First-principles data

* Y4InC2Bi in P-6m2: DFT (r2SCAN) nearest neighbours (Y–C) 2.47 Å, nearest neighbours (Y–Bi) 3.35 Å, nearest neighbours (Y–In) 3.38 Å
* VMo2Te4Se2 in P3m1: r²SCAN+rVV10 nearest neighbours (V–Se) 2.53 Å, nearest neighbours (Mo–Te) 2.71 Å
* stillwellite-type BO₅PrSi in P3₁, #144: DFT (r2SCAN) nearest neighbours (B–O) 1.44 Å, nearest neighbours (Si–O) 1.60 Å, nearest neighbours (Pr–O) 2.41 Å
* Cr₄MoV₅ in P4/mmm, #123: DFT (r2SCAN) nearest neighbours (V–Cr) 2.55 Å, nearest neighbours (V–Mo) 2.62 Å
* La5GaSe4 in I4/m: r²SCAN+rVV10 nearest neighbours (La–Ga) 3.05 Å, nearest neighbours (La–Se) 3.06 Å
* LaFe2Ga3 in Cmcm: DFT (r2SCAN) nearest neighbours (Fe–Ga) 2.46 Å, nearest neighbours (La–Ga) 3.17 Å
* O₇Ta₂Th in C2/m, #12: DFT (r2SCAN) nearest neighbours (Ta–O) 1.91 Å, nearest neighbours (Th–O) 2.39 Å
* NaO₅PbV in C2/c, #15: DFT (r2SCAN) nearest neighbours (V–O) 1.71 Å, nearest neighbours (Pb–O) 2.05 Å, nearest neighbours (Na–O) 2.26 Å
* CrRhIr2 in Amm2: DFT (r2SCAN) nearest neighbours (Cr–Ir) 2.65 Å, nearest neighbours (Cr–Rh) 2.66 Å
* CaCuO₁₂P₄ in C2/c, #15: DFT (r2SCAN) nearest neighbours (P–O) 1.47 Å, nearest neighbours (Cu–O) 1.97 Å, nearest neighbours (Ca–O) 2.24 Å
* ClCs₈Ga₁₁ in R3̄c, #167: DFT (r2SCAN) nearest neighbours (Ga–Ga) 2.62 Å, nearest neighbours (Cs–Cl) 3.51 Å
* La₆P₄Si in Cmcm, #63: r²SCAN+rVV10 nearest neighbours (La–P) 2.90 Å, nearest neighbours (La–Si) 3.05 Å
* BaGe₂Sn₂ in I4/mmm, #139: DFT (r2SCAN) nearest neighbours (Ge–Ge) 2.80 Å, nearest neighbours (Sn–Ge) 2.89 Å, nearest neighbours (Ba–Sn) 3.78 Å
* Rh₈SbTe₂ in Immm, #71: DFT (r2SCAN) nearest neighbours (Rh–Te) 2.63 Å, nearest neighbours (Rh–Rh) 2.73 Å, nearest neighbours (Rh–Sb) 2.74 Å
* Zr2Ag3 in P4/nmm: DFT (r2SCAN) nearest neighbours (Ag–Ag) 2.86 Å, nearest neighbours (Zr–Ag) 2.93 Å
* FeNb₆Pd in I4/mmm, #139: DFT (r2SCAN) nearest neighbours (Nb–Fe) 2.79 Å, nearest neighbours (Nb–Nb) 2.79 Å, nearest neighbours (Nb–Pd) 2.79 Å
* Cu₂MgY₆ in Immm, #71: DFT (r2SCAN) nearest neighbours (Cu–Cu) 2.46 Å, nearest neighbours (Y–Cu) 2.80 Å, nearest neighbours (Y–Mg) 3.12 Å
* AsSbU in P4/nmm, #129: DFT (r2SCAN) nearest neighbours (U–As) 2.91 Å, nearest neighbours (Sb–Sb) 2.94 Å
* AuGeLaZn₂ in I4mm, #107: DFT (r2SCAN) nearest neighbours (Au–Ge) 2.57 Å, nearest neighbours (Au–Zn) 2.59 Å, nearest neighbours (La–Ge) 3.22 Å
* Li₄Sb₂Sr in R3̄m, #166: DFT (r2SCAN) nearest neighbours (Li–Sb) 2.73 Å, nearest neighbours (Li–Sr) 3.46 Å
* Ge₄La₃ in Cmcm, #63: DFT (r2SCAN) nearest neighbours (Ge–Ge) 2.60 Å, nearest neighbours (La–Ge) 3.12 Å
* Cl₈Fe₂RbTl in C2/m, #12: r²SCAN+U+rVV10 nearest neighbours (Fe–Cl) 2.21 Å, nearest neighbours (Tl–Cl) 3.20 Å, nearest neighbours (Rb–Cl) 3.29 Å
* Ni₁₂Si₃Ta in P4/mmm, #123: DFT (r2SCAN) nearest neighbours (Ni–Si) 2.42 Å, nearest neighbours (Ni–Ni) 2.45 Å, nearest neighbours (Ta–Ni) 2.49 Å
* Cs₃Np₂ScTe₆ in C2/m, #12: r²SCAN+rVV10 nearest neighbours (Sc–Te) 2.99 Å, nearest neighbours (Np–Te) 3.17 Å, nearest neighbours (Cs–Te) 3.74 Å